{"formula": "CaCuAgIn", "sg": "F-43m", "xc": "DFT (r2SCAN)", "ratio of absorption cross-section to particle volume for a small sphere suspended in water at wavelengths of 400 to 700 nm [μm²/μm³]": 31, "ratio of absorption cross-section to particle volume for a small sphere suspended in water at wavelengths of 700 to 1350 nm [μm²/μm³]": 3.9}
{"formula": "Ca2PdAuAl4", "sg": "Amm2", "xc": "DFT (r2SCAN)", "ratio of absorption cross-section to particle volume for a small sphere suspended in water at wavelengths of 400 to 700 nm [μm²/μm³]": 17, "ratio of absorption cross-section to particle volume for a small sphere suspended in water at wavelengths of 700 to 1350 nm [μm²/μm³]": 7.2}
{"formula": "Sr2AgAu4Ge3", "sg": "P-4m2", "xc": "DFT (r2SCAN)", "ratio of absorption cross-section to particle volume for a small sphere suspended in water at wavelengths of 400 to 700 nm [μm²/μm³]": 21, "ratio of absorption cross-section to particle volume for a small sphere suspended in water at wavelengths of 700 to 1350 nm [μm²/μm³]": 7.6}
{"formula": "Ta5Nb4Pt", "sg": "P4/mmm", "xc": "DFT (r2SCAN)", "ratio of absorption cross-section to particle volume for a small sphere suspended in water at wavelengths of 400 to 700 nm [μm²/μm³]": 16, "ratio of absorption cross-section to particle volume for a small sphere suspended in water at wavelengths of 700 to 1350 nm [μm²/μm³]": 3.5}
{"formula": "Ca2RhP", "sg": "Amm2", "xc": "DFT (r2SCAN)", "ratio of absorption cross-section to particle volume for a small sphere suspended in water at wavelengths of 400 to 700 nm [μm²/μm³]": 18, "ratio of absorption cross-section to particle volume for a small sphere suspended in water at wavelengths of 700 to 1350 nm [μm²/μm³]": 3.5}
{"formula": "Ca2PdAl3", "sg": "R-3m", "xc": "DFT (r2SCAN)", "ratio of absorption cross-section to particle volume for a small sphere suspended in water at wavelengths of 400 to 700 nm [μm²/μm³]": 28, "ratio of absorption cross-section to particle volume for a small sphere suspended in water at wavelengths of 700 to 1350 nm [μm²/μm³]": 4.9}
{"formula": "LaPd2Si", "sg": "Pnma", "xc": "DFT (r2SCAN)", "ratio of absorption cross-section to particle volume for a small sphere suspended in water at wavelengths of 400 to 700 nm [μm²/μm³]": 16, "ratio of absorption cross-section to particle volume for a small sphere suspended in water at wavelengths of 700 to 1350 nm [μm²/μm³]": 4.5}
{"formula": "ordered Hf0.5Zr0.5Cu3", "sg": "Pmm2", "xc": "DFT (r2SCAN)", "ratio of absorption cross-section to particle volume for a small sphere suspended in water at wavelengths of 400 to 700 nm [μm²/μm³]": 17, "ratio of absorption cross-section to particle volume for a small sphere suspended in water at wavelengths of 700 to 1350 nm [μm²/μm³]": 5.5}
{"formula": "BaSrCa2Au", "sg": "P4/mmm", "xc": "DFT (r2SCAN)", "ratio of absorption cross-section to particle volume for a small sphere suspended in water at wavelengths of 400 to 700 nm [μm²/μm³]": 59, "ratio of absorption cross-section to particle volume for a small sphere suspended in water at wavelengths of 700 to 1350 nm [μm²/μm³]": 7.3}
{"formula": "Sr2InGaN", "sg": "P2_1/m", "xc": "r2SCAN+rVV10", "ratio of absorption cross-section to particle volume for a small sphere suspended in water at wavelengths of 400 to 700 nm [μm²/μm³]": 24, "ratio of absorption cross-section to particle volume for a small sphere suspended in water at wavelengths of 700 to 1350 nm [μm²/μm³]": 5.8}
{"formula": "Zr4NbAl3", "sg": "P4/mmm", "xc": "DFT (r2SCAN)", "ratio of absorption cross-section to particle volume for a small sphere suspended in water at wavelengths of 400 to 700 nm [μm²/μm³]": 12, "ratio of absorption cross-section to particle volume for a small sphere suspended in water at wavelengths of 700 to 1350 nm [μm²/μm³]": 3.3}
{"formula": "TaCoAl2", "sg": "P4/mmm", "xc": "DFT (r2SCAN)", "ratio of absorption cross-section to particle volume for a small sphere suspended in water at wavelengths of 400 to 700 nm [μm²/μm³]": 15, "ratio of absorption cross-section to particle volume for a small sphere suspended in water at wavelengths of 700 to 1350 nm [μm²/μm³]": 5.3}